Calculated properties

a (100)-oriented orthorhombic Ru₂YCP surface (Cmcm, #63) (3.7 Å thick layer) was studied in r²SCAN, where its work function equals 4.2 eV.